Simulation summary

HSE06-D3(BJ)//r2SCAN+rVV10 run on hydroxylated monoclinic ZrO2(-111), with 4.5 bridging OH per nm², full inhibitor layer of butylphosphonic acid (bound by BuPO3H2 + OH* → PC4H10O3* + H2O), 1.33 nm² cell, 4.5 molecules per nm² (remark: r2SCAN+rVV10 missed its lab check on layers' densities and losses) finished: total reaction energy of the layer divided by its number of molecules = -1.98 eV, ΔE_r of re-attaching the weakest-held molecule = -1.88 eV
RPBE on rescaled PBEsol geometries run on cobalt metal (Co) (space group Fm-3m), unsupported nanowire of diameter 0.48 nm with its axis along [100], made, 6 atoms per unit cell, T = 300 K, transport along the wire axis (remark: not checked against measurements) finished: ballistic conductance G with a rigid -0.2 eV shift of the Fermi level = 3.01 G₀, ballistic conductance G with a rigid -0.1 eV shift of the Fermi level = 2.98 G₀, ballistic conductance G with a rigid +0.1 eV shift of the Fermi level = 4.23 G₀, ballistic conductance G with a rigid +0.2 eV shift of the Fermi level = 4.93 G₀